crystal  space group  system  method  calculated energy gap [eV]
ordered W0.5Mo0.5SeTe  P3m1, No. 156  uniaxial strain ∥ [1-100]: -2.4%, transverse dimensions constant  hybrid DFT (HSE06)  0.82
Ga6AlInP8  Pm  +1.6% uniaxial strain along [010]  GLLB-SC  2.18